Calculated properties

gaseous Cr(CO)4(NMe3), name: tetracarbonyl(trimethylamine)chromium | G0W0@ωB97X-D3(BJ)//ωB97X-D3(BJ) (remark: not checked against measurements) | negative of the energy of occupied level 7 relative to vacuum, counted from the highest, degenerate levels grouped: 13.9 eV | negative of the energy of occupied level 8 relative to vacuum, counted from the highest, degenerate levels grouped: 14.4 eV | negative of the energy of occupied level 9 relative to vacuum, counted from the highest, degenerate levels grouped: 14.4 eV | negative of the energy of occupied level 10 relative to vacuum, counted from the highest, degenerate levels grouped: 14.7 eV | negative of the energy of occupied level 11 relative to vacuum, counted from the highest, degenerate levels grouped: 14.9 eV | negative of the energy of occupied level 12 relative to vacuum, counted from the highest, degenerate levels grouped: 14.9 eV
gaseous CoCl2(NHMe2), name: dichloro(dimethylamine)cobalt | G0W0@ωB97X-D3(BJ)//ωB97X-D3(BJ) (remark: not checked against measurements) | negative of the energy of occupied level 7 relative to vacuum, counted from the highest, degenerate levels grouped: 11.4 eV | negative of the energy of occupied level 8 relative to vacuum, counted from the highest, degenerate levels grouped: 11.5 eV | negative of the energy of occupied level 9 relative to vacuum, counted from the highest, degenerate levels grouped: 11.6 eV | negative of the energy of occupied level 10 relative to vacuum, counted from the highest, degenerate levels grouped: 11.7 eV | negative of the energy of occupied level 11 relative to vacuum, counted from the highest, degenerate levels grouped: 11.9 eV | negative of the energy of occupied level 12 relative to vacuum, counted from the highest, degenerate levels grouped: 12.2 eV
gaseous WOF4(NHMe2), name: (dimethylamine)tetrafluorooxotungsten | G0W0@ωB97X-D3(BJ)//ωB97X-D3(BJ) (remark: not checked against measurements) | negative of the energy of occupied level 7 relative to vacuum, counted from the highest, degenerate levels grouped: 14.9 eV | negative of the energy of occupied level 8 relative to vacuum, counted from the highest, degenerate levels grouped: 15.3 eV | negative of the energy of occupied level 9 relative to vacuum, counted from the highest, degenerate levels grouped: 15.5 eV | negative of the energy of occupied level 10 relative to vacuum, counted from the highest, degenerate levels grouped: 16.0 eV | negative of the energy of occupied level 11 relative to vacuum, counted from the highest, degenerate levels grouped: 16.4 eV | negative of the energy of occupied level 12 relative to vacuum, counted from the highest, degenerate levels grouped: 17.0 eV
gaseous Ru(CO)3(NCMe), name: (acetonitrile)tricarbonylruthenium | G0W0@ωB97X-D3(BJ)//ωB97X-D3(BJ) (remark: not checked against measurements) | negative of the energy of occupied level 7 relative to vacuum, counted from the highest, degenerate levels grouped: 13.9 eV | negative of the energy of occupied level 8 relative to vacuum, counted from the highest, degenerate levels grouped: 14.0 eV | negative of the energy of occupied level 9 relative to vacuum, counted from the highest, degenerate levels grouped: 14.8 eV | negative of the energy of occupied level 10 relative to vacuum, counted from the highest, degenerate levels grouped: 15.1 eV | negative of the energy of occupied level 11 relative to vacuum, counted from the highest, degenerate levels grouped: 16.4 eV | negative of the energy of occupied level 12 relative to vacuum, counted from the highest, degenerate levels grouped: 17.1 eV